{"compound": "a single Si adatom on monolayer MoS2", "method": "r2SCAN+rVV10", "remark": "functionals disagree on its spin", "d_min(adatom–S) at the lowest-energy adsorption site [Å]": 2.16, "Δz from the clean surface's topmost atom, at the most stable binding site [Å]": 2.17, "net Bader charge at the lowest-energy adsorption site [e]": 0.57, "unsigned Hirshfeld spin moment of the adatom in its ground-state adsorption site [μ_B]": 1.15}